DFT (PBEsol) predicts that substitutional Zr in Ge (neutral, Zr relaxed off-center) (remark: from a small supercell, whose images affect the defect strongly; the host's gap nearly or wholly closes in this functional) has a smallest eigenvalue of the on-site force-constant matrix of Zr of 4.9 eV/Å², an on-site force constant of Zr along the intermediate principal axis of 14.0 eV/Å² and an on-site spring constant k$_{max}$ of zirconium in the direction of greatest stiffness of 14.0 eV/Å².